Simulation summary

When a substitutional copper impurity at the nickel site (site 1 of 3) in CoNi7 (P-6m2) (1 of 21 replaced) is calculated with GGA-PBEsol, the lattice constant a is 4.908 Å, the lattice constant c is 4.008 Å, the mean distance from the doped site to its 12 nearest neighbours is 2.464 Å and the change in volume per atom is 0.328 %. We ran HSE06 hybrid DFT on Se substituting for Cl (site 1 of 2) in CaHCl2 (P-1) (1 in 20) and found that its lattice constant a is 4.154 Å, its lattice constant b is 7.200 Å, its lattice constant c is 9.651 Å, its mean distance from the doped site to its 3 nearest neighbours is 2.920 Å and its change in volume per atom is 5.255 %. When CaSc4Zn5 (P4/mmm) is calculated with r2SCAN meta-GGA, the lattice constant a is 3.383 Å, the lattice constant c is 16.99 Å, the density is 4.669 g/cm³, the mean distance to the nearest neighbour is 2.900 Å and the shortest distance between two atoms is 2.839 Å. We ran GGA-PBEsol on Tb2Co2I (P6_3/mmc) and found that its lattice constant a is 3.879 Å and its lattice constant c is 16.61 Å.